Computed values

PaBiSrO2 [I4mm] by r2SCAN → ΔE(VB1–VB2) 0.00 eV
TaCuK2Se4 [Fddd] by r2SCAN+rVV10 shifted to the HSE06 gap → n∞ 2.29, high-frequency dielectric constant 5.23, refractive index n (λ = 589 nm) 2.46, long-wavelength Δn 0.177, birefringence (λ = 589 nm) 0.236, Abbe number 8.7
Ba3SnTeS4 [Cmcm] by HSE06 → theoretical E_gap 2.8 eV
double perovskite ReLa2LiO6 by r2SCAN → theoretical minimum direct band gap 0.45 eV, theoretical Eg (with SOC) 0.41 eV
HfSrN2 [I-42d] by r2SCAN shifted to the HSE06 gap → direct absorption onset at α = 1 μm⁻¹ 3.78 eV, theoretical absorption edge offset above Eg 0.57 eV, direct absorption onset at α = 10 μm⁻¹ 4.06 eV, optical absorption coefficient for vertical transitions at a wavelength of 589 nm 0.00 per μm, η_max of an ideal 0.5 μm thick solar cell (direct transitions only) 0.4 %
PuLiCsBr5 [C2/c] by r2SCAN+U → EFG tensor eigenvalue Vzz for Cs 7.02 ×10²¹ V/m², asymmetry parameter η of the Cs EFG tensor 0.12, magnitude of e²qQ/h at the Cs site 0.582 MHz, highest ν_NQR(Cs) 0.125 MHz, EFG tensor eigenvalue Vzz for Li -0.026 ×10²¹ V/m², asymmetry parameter η of the Li EFG tensor 0.58
Na3LiRu2O6 [C2/m] by r2SCAN → magnitude of e²qQ/h at the Ru site 111 MHz, highest ν_NQR(Ru) 33.4 MHz
Mn4Li3KF12 [Im-3] by r2SCAN+U → effective mass of electrons 0.57 mₑ
Ga5Pd6Mn [Cmmm] by r2SCAN → Fermi-level density of states 0.34 per eV per atom
Li2NpO3 [Cmmm] by r2SCAN+U → maximum sphere-projected spin moment 2.60 Bohr magnetons
HfCr2MnS6 [R3] by r2SCAN shifted to the HSE06 gap → refractive index at 589 nm (E ⊥ c) 4.08, refractive index along the c axis at 589 nm 5.10
PtRhRuW [Pmmm], 99Ru Mössbauer spectroscopy by r2SCAN → Ru IS vs. Ru metal -0.17 mm/s, nuclear quadrupole coupling constant of ruthenium -0.09 mm/s, EFG tensor eigenvalue Vzz for Ru -1.20 ×10²¹ V/m², asymmetry parameter η of the Ru EFG tensor 0.97